Simulation summary

compound & system & functional & remark & intrinsic coercive field from the path's steepest slope (forward) [MV/cm] & intrinsic coercive field from the path's steepest slope (backward) [MV/cm] \\
\hline
cerium-doped HfO2 in the polar Pca2_1 phase, Ce on 6.25% of cation sites & (111) layer under equibiaxial strain of +3%, one Hf30Ce2O64 special quasi-random cell, domain-wall-free switching through Pbcm with oxygen displaced across the cation layers & DFT (r2SCAN) & the same calculation in r2SCAN+rVV10 missed its lab check; real films switch at far lower fields & 18.4 & 18.4 \\
polar orthorhombic (Pca21) ZrO2 with Al on 6.25% of the cation sites, Ge on 3.12% of the cation sites and compensating vacancies on 1.56% of the O sites & stress-free, one quasi-random Zr29Al2GeO63 cell, uniform polarization reversal with oxygen crossing the cation planes, through Pbcm & r²SCAN+rVV10 & this method missed its lab check; the polar phase is strongly distorted; real films switch at far lower fields & 15.7 & 13.4 \\
HfO2 (Pca2₁) & film orientation (101), biaxial strain -1%, switching mode uniform, path via tetragonal & DFT (LDA) & the same calculation in r2SCAN+rVV10 missed its lab check; real films switch at far lower fields & 19.2 & 19.3 \\
polar orthorhombic (Pca21) HfO2 with Sn on 3.12% of the cation sites and uncompensated vacancies on 3.12% of the O sites & stress-free, one quasi-random Hf31SnO62 cell, uniform polarization reversal with oxygen crossing the cation planes, through Pbcm & DFT (r2SCAN) & the same calculation in r2SCAN+rVV10 missed its lab check; real films switch at far lower fields & 21.9 & 15.8 \\
polar orthorhombic (Pca21) HfO2 with Co on 6.25% of the cation sites and compensating vacancies on 3.12% of the O sites & stress-free, one quasi-random Hf30Co2O62 cell, uniform polarization reversal with oxygen crossing the cation planes, through Pbcm & DFT (r2SCAN) & the same calculation in r2SCAN+rVV10 missed its lab check; real films switch at far lower fields & 18.0 & 17.9 \\
Mn-substituted polar orthorhombic HfO2 with Mn on 3.12% of cation sites and 1.56% of the O sites vacant to compensate it & unstressed, one Hf31MnO63 SQS, uniform polarization inversion, SA-type oxygen displacement across the cation planes, Pbcm structure on the path & r²SCAN+rVV10 & this method missed its lab check; real films switch at far lower fields & 17.5 & 17.5 \\
polar orthorhombic (Pca21) ZrO2 with Cd on 3.12% of the cation sites and compensating vacancies on 1.56% of the O sites & stress-free, one quasi-random Zr31CdO63 cell, uniform polarization reversal through the tetragonal structure & DFT-PBEsol & the same calculation in r2SCAN+rVV10 missed its lab check; real films switch at far lower fields & 8.6 & 6.9 \\
Pb-substituted polar orthorhombic HfO2 with Pb on 3.12% of cation sites and 1.56% of the O sites vacant to compensate it & unstressed, one Hf31PbO63 SQS, uniform polarization inversion, SA-type oxygen displacement across the cation planes, Pbcm structure on the path & DFT (r2SCAN) & the same calculation in r2SCAN+rVV10 missed its lab check; real films switch at far lower fields & 20.0 & 18.0 \\
polar orthorhombic (Pca21) HfO2 with Ca on 3.12% of the cation sites and compensating vacancies on 1.56% of the O sites & (111) film at +2% biaxial strain, one quasi-random Hf31CaO63 cell, uniform polarization reversal with the polar and spacer layers swapping roles & DFT (r2SCAN) & the same calculation in r2SCAN+rVV10 missed its lab check; another path to the same state is lower; real films switch at far lower fields & 10.5 & 9.3 \\
Ga-substituted polar orthorhombic Hf0.5Zr0.5O2 with Ga on 6.25% of cation sites and 1.56% of the O sites vacant to compensate it & (111) film, +1% biaxial strain, Hf15Zr15Ga2O63 SQS cell, homogeneous polarization switching with polar and spacer layers interchanged & r²SCAN+rVV10 & this method missed its lab check; real films switch at far lower fields & 9.3 & 6.2 \\
polar orthorhombic (Pca21) ZrO2 with Zn on 3.12% of the cation sites and compensating vacancies on 1.56% of the O sites & stress-free, one quasi-random Zr31ZnO63 cell, uniform polarization reversal through the tetragonal structure & DFT-PBEsol & the same calculation in r2SCAN+rVV10 missed its lab check; real films switch at far lower fields & 8.2 & 6.7 \\
wurtzite-type GaN with zinc substituted on 25% and niobium on 12.5% of the cation sites & zero external stress, single Ga30Zn12Nb6N48 SQS cell, concerted ferroelectric switching via layered hexagonal geometry & DFT-PBEsol & the same calculation in r2SCAN+rVV10 missed its lab check; real films switch at far lower fields & 23.2 & 23.3 \\
Pca2_1 HfO2:(Y,Sc) with 6.25% Y and 6.25% Sc on the cation sublattice and 3.12% charge-compensating V_O on the O sublattice & zero stress, one Hf28Y2Sc2O62 SQS supercell, coherent switching path through the t-phase & DFT-PBEsol & the same calculation in r2SCAN+rVV10 missed its lab check; real films switch at far lower fields & 9.5 & 7.3 \\
wurtzite-type AlN with magnesium substituted on 16.7% and tantalum on 8.33% of the cation sites & uniform switching path through layered-hexagonal, (0001) film, ε_biax = -3%, one quasirandom Al36Mg8Ta4N48 cell & DFT (LDA) & the same calculation in r2SCAN+rVV10 missed its lab check; real films switch at far lower fields & 43.1 & 41.6 \\
Sr-substituted polar orthorhombic ZrO2 with Sr on 3.12% of cation sites and 1.56% of the O sites vacant to compensate it & (111) film, -2% biaxial strain, Zr31SrO63 SQS cell, homogeneous polarization switching with polar and spacer layers interchanged & DFT-PBEsol & the same calculation in r2SCAN+rVV10 missed its lab check; real films switch at far lower fields & 7.0 & 4.3 \\
Mg-substituted polar orthorhombic Hf0.5Zr0.5O2 with Mg on 3.12% of cation sites and 1.56% of the O sites vacant to compensate it & (111) film, +3% biaxial strain, Zr16Hf15MgO63 SQS cell, homogeneous polarization switching with polar and spacer layers interchanged & r²SCAN+rVV10 & this method missed its lab check; another path to the same state is lower; real films switch at far lower fields & 11.4 & 10.0 \\